[DFT-r2SCAN] InGaZnO₄ in a low-density amorphous state at 5.53 g/cm³, O atom (bonded to 2 In and 2 Zn; 2.88 Å from the defect) at interstitial H (charge -1; as H on metal; nearest metals Ga at 1.6 Å, Zn at 1.7 Å, Ga at 3.1 Å, Ga at 3.1 Å and Ga at 3.1 Å) (remark: such values missed their lab check; a learned potential made the glass; usually not the lowest form at this charge): quadrupole coupling C_Q of ¹⁷O = 2.09 MHz, field-gradient asymmetry η = 0.77
[r2SCAN with semicore states] amorphous mixed oxide of indium, gallium and zinc in the atomic proportions 4:1:1, O atom (bonded to 2 In and 2 Zn at 1.92 to 2.40 Å), non-defective cell, melt-quench realization 2 (remark: such values missed their lab check; a learned potential made the glass): quadrupole coupling C_Q of ¹⁷O = 3.21 MHz